DFT results

With rev-vdW-DF2, we obtain for the transition state for diffusion of S into the Ni/Si-terminated NiSi(010) surface (axes b < a < c, 1.7 S atoms/nm², between its most stable site on the surface and that up to 2.15 Å deep) (remark: the saddle leads to a state with a displaced host atom) a distance from S to the nearest Ni of 2.15 Å.